| Crystal | Functional | Remark | log10 of the tunneling current at the breakdown voltage [A/cm²] |
|---|---|---|---|
| Ga$_{2}$AsP with a dopant density of 1.5 × 10¹⁶ cm⁻³ over a thickness of 0.9 µm | VASP (mBJ) | an upper limit | -20 |
| 11-µm-thick zinc-blende SiC drift layer with a doping concentration of 7×10¹⁵ cm⁻³ | Band-to-band tunnelling model with HSE06 gap and PBE momentum matrix elements | an upper limit | -20 |
| 16 µm of 3C-C, doped to 4e15 cm⁻³ | Band-to-band tunnelling model with HSE06 gap and PBE momentum matrix elements | an upper limit | -20 |
| 1.52 µm of (GeSi)(Si), doped to 2e15 cm⁻³ | VASP (mBJ) | an upper limit | -20 |
| AlGa$_{3}$P$_{4}$ with a dopant density of 3 × 10¹⁶ cm⁻³ over a thickness of 1 µm | VASP (PBE) | an upper limit | -20 |
| AlIn$_{3}$P$_{4}$ region 0.7 µm thick with a doping level of 1 × 10¹⁵ cm⁻³ | VASP (mBJ) | an upper limit | -20 |
| 10-micrometer layer of the 2H polytype of BN with 5 × 10¹⁶ dopant atoms/cm³ | VASP (PBE) | an upper limit | -20 |
| 10 µm zinc-blende BN layer doped at 5×10¹⁶ cm⁻³ | VASP (PBE) | an upper limit | -20 |
| 1 µm of AlAs, doped to 1e15 cm⁻³ | VASP (mBJ) | an upper limit | -20 |
| 20-µm-thick zinc-blende AlN drift layer with a doping concentration of 4×10¹⁵ cm⁻³ | VASP (mBJ) | an upper limit | -20 |
| GaP region 1.6 µm thick with a doping level of 1 × 10¹⁵ cm⁻³ | VASP (mBJ) | an upper limit | -20 |
| Al$_{3}$InP$_{4}$ with a dopant density of 3 × 10¹⁶ cm⁻³ over a thickness of 0.7 µm | band-to-band tunnelling in the simulated diode, from HSE06-matched PBE bands | an upper limit | -20 |
| 10 µm of 2H-BP, doped to 2e15 cm⁻³ | VASP (PBE) | an upper limit | -20 |
| Al$_{2}$GaInP$_{4}$ with a dopant density of 3 × 10¹⁶ cm⁻³ over a thickness of 0.5 µm | VASP (PBE) | an upper limit | -20 |